R-type WSe$_2$ homobilayer switching from AbA BcB to AbA CaC stacking by interlayer sliding, in-plane lattice strained -1% along both axes, site letters run upward, cations lowercase and anions uppercase by DFT-LDA (remark: not checked against measurements) → C$_{11}$ (2D, monolayer) 144.7 N/m, C$_{12}$ (2D, monolayer) 24.9 N/m